First-principles data

r2SCAN molecular dynamics gives one impact of a neutral 14.3 eV Xe atom on pristine platinum (111) surface (target at 0 K, bombarded at 45° to the normal, line of incidence 0.88 and 1.29 Å from two Pt atoms in the top surface plane, depth zero at the highest host atom, negative on the vacuum side) (remark: one trajectory, not a mean) a depth of the projectile (at 1.3 fs) of -4.23 Å, a depth of the projectile (at 16.5 fs) of -3.73 Å, a depth of the projectile (at 30.6 fs) of -3.27 Å, a depth of the projectile (at 44.8 fs) of -2.81 Å, a depth of the projectile (at 59.1 fs) of -2.35 Å and a depth of the projectile (at 73.9 fs) of -1.92 Å.
r2SCAN molecular dynamics gives one impact of a neutral 15 eV Ar atom on bare W(110) (incident along the normal, aimed at a point 0.1 Å from the highest W atom, on a line that passes 0.10 Å from W at the top and 1.48 Å from W 2.1 Å below the top, slab at 0 K, depths below the host's highest atom, negative above it) (remark: one trajectory, not a mean) a depth of the projectile (at 1.3 fs) of -4.29 Å, a depth of the projectile (at 8.9 fs) of -3.64 Å, a depth of the projectile (at 16.6 fs) of -2.99 Å, a depth of the projectile (at 24.3 fs) of -2.34 Å, a depth of the projectile (at 34.8 fs) of -1.63 Å and a depth of the projectile (at 36.4 fs) of -1.60 Å.